First-principles data

We ran PW91 on rhombohedral RuCoNi2Si8 in R3m, rhombohedral (pressurized to 6 GPa) and found that its density of states N(E) averaged over approximately E_F ± 0.4 eV is 0.279 states/eV per atom.